DFT results

Al vacancy in Zr4Al3 (space group P6/mmm) was studied in RPBE (remark: the same calculation in r2SCAN missed its lab check on diffusion in compounds), where its effective E<sub>f</sub> of the defect in stoichiometric material at 300 °C equals 1.91 eV.

Within RPBE, the Hf adatom on Hf/Si-terminated C49 HfSi2(001) (ideal cut) (remark: not checked against measurements; its lowest form is Hf on Si's site plus Si adatom; uses lower magnetic states in which it wasn't relaxed; this ideal face wouldn't be stable in equilibrium) is found to have an effective formation energy, measured from the perfectly stoichiometric bulk crystal at 300 °C of 2.07 eV.

A Ta<sub>i</sub> center in ditantalum silicide (space group No. 140) was studied in r2SCAN meta-GGA (remark: not checked against measurements; its lowest form is Ta on Si's site plus Si interstitial), where its effective E<sub>f</sub> of the defect in stoichiometric material at 300 °C equals 7.52 eV and its pairing energy for Ta on Si's site and Si interstitial (> 0 is attractive) equals 1.44 eV.

Within GGA-PBEsol, Zr-Si divacancy in ZrSi2 (space group Cmcm) (remark: the same calculation in r2SCAN missed its lab check on diffusion in compounds) is found to have an effective E<sub>f</sub> of the defect in stoichiometric material at 300 °C of 2.76 eV.

the Mo adatom on Al-terminated C2/m Al8Mo3(100) (ideal cut, lowest-energy termination, cell with β = 101°) was studied in GGA-PBEsol (remark: not checked against measurements; its lowest form is Mo on Al's site plus Al adatom; uses lower magnetic states in which it wasn't relaxed), where its effective formation energy, measured from the perfectly stoichiometric bulk crystal at 300 °C equals 1.24 eV.

the Si vacancy on Lu/Si-terminated CrB-type LuSi(001) (ideal cut) was studied in RPBE (remark: not checked against measurements; this ideal face wouldn't be stable in equilibrium), where its effective formation energy, measured from the perfectly stoichiometric bulk crystal at 300 °C equals 0.92 eV.

Within RPBE, interstitial Al in Cu2Al3 (space group P-3m1) (remark: not checked against measurements) is found to have an effective E<sub>f</sub> of the defect in stoichiometric material at 300 °C of 1.16 eV.

Rh–vacancy pair on the Si sublattice in rhodium monosilicide (space group No. 62) was studied in GGA-PBEsol (remark: the same calculation in r2SCAN missed its lab check on diffusion in compounds), where its effective E<sub>f</sub> of the defect in stoichiometric material at 300 °C equals 4.76 eV.